Simulation summary

LaGaSe2 [P2_1, #4] by HISS+SOC -> computed electronic band gap 1.3 eV
FeO [Cmcm] by HSE06 (remark: doubtful: the cell's symmetry or starting geometry may have kept it from a lower structure) -> computed electronic band gap 0.0 eV
SnAs2Te4 [R-3m, #166] by HSE06 -> computed electronic band gap 0.4 eV
Co3Al [Fm-3m, #225] by WC -> computed electronic band gap 0.0 eV
NiAs-type BaO [P6_3/mmc, #194] by MGGAC -> computed electronic band gap 3.0 eV; vs expt.: BaO (Fm-3m): band gap 4.2 eV (single crystal)
Cd5ZnSe4Te2 [P3m1, #156] by r²SCAN-L -> computed electronic band gap 0.3 eV
HfTiZnCu [P4mm, #99] by HSE06 -> computed electronic band gap 0.0 eV
CaGaN [P4/nmm, #129] by r²SCAN -> computed electronic band gap 0.0 eV
TiMoN [Imma, #74] by HSE06 -> computed electronic band gap 0.0 eV
LuBiO4 [P2/c, #13] by HSE06 -> computed electronic band gap 2.0 eV
VRh3 [Pm-3m, #221] by optB88-vdW -> computed electronic band gap 0.0 eV
Al2S2Se [Imm2], on the lattice of Ga2S2Se by r²SCAN -> computed electronic band gap 1.6 eV
Zr2Ta2Rh [I4/mmm, #139] by r²SCAN -> computed electronic band gap 0.0 eV
YNi2Ga [R-3m, #166] by HSE06 -> computed electronic band gap 0.0 eV
FeB [P-6m2] by WC -> computed electronic band gap 0.0 eV; vs expt.: FeB (Pnma): band gap 0 eV (a metal, no gap)
Co4As4SeS3 [R3, #146] by GW (G₀W₀@HSE06) -> computed electronic band gap 2.2 eV